Calculated properties

CaHe2HfF6 (space group Fm-3m) by r2SCAN → total (electronic + ionic) dielectric constant 5.3
Al₄CO₄ (space group Cmc2₁, no. 36), -0.5% isotropic strain within the (001) plane by PBEsol → total (electronic + ionic) dielectric constant 6.3
MgZn₃S₃Se (space group Amm2, no. 38), -2% isotropic strain within the (001) plane by PBEsol → total (electronic + ionic) dielectric constant 8.6
Li₂SiF₆ (space group P3̄1m, no. 162) by r2SCAN → total (electronic + ionic) dielectric constant 6.8
BeZn₃Te₄ (space group R3m, no. 160), +2.25% [11̄00]/[0001] shear strain by PBEsol → total (electronic + ionic) dielectric constant 10.7
Rb4PdPtSe4 (space group C2/m) by r2SCAN → total (electronic + ionic) dielectric constant 8.8
NbSbP₂O₁₀ (space group P4mm, no. 99), -0.8% isotropic strain within the (001) plane by r2SCAN → total (electronic + ionic) dielectric constant 10.9
Li₂MgZnH₆ (space group R3, no. 146), P = 3 GPa by PBEsol → total (electronic + ionic) dielectric constant 13.4